r²SCAN run on NbSn (P6/mmm) finished: ΔE_f = -0.11 eV atom⁻¹
r²SCAN run on Y2ScIrS6 (P21/c) finished: B_0 = 96 GPa
r2SCAN+U run on InMoO₃ (R3c), (0001)-oriented surface (remark: may be polar) finished: γ_surf = 1.42 J m-2
r2SCAN+U run on chromium orthovanadate (CrVO₄) (Cc) finished: crystal density = 4.61 g/cm^3, energy above the convex hull of competing phases = 41 meV atom⁻¹
HSE06+D3 run on BONH₂ (P1̄) finished: calculated minimum direct band gap = 6.33 eV, crystal density = 1.71 g/cm^3, energy above the convex hull of competing phases = 67 meV atom⁻¹
r²SCAN run on La3AlCrS7 (P63) finished: crystal density = 4.35 g/cm^3, energy above the convex hull of competing phases = -13 meV atom⁻¹, energy of cohesion = 5.32 eV atom⁻¹
PBEsol run on Cs₂Co₂PtTe₆ (P2₁/c) finished: B_0 = 34 GPa
Boltzmann equation in PET-MAD, on a structure that the potential relaxed and DFT didn't run on Zn₂W₃O₈ (P2₁3), temperature: 300, grain: 50 finished: direction-averaged κ_L for 50 nm grains at 300 K from the phonon BTE with an MLIP = 2.48 W/(m·K)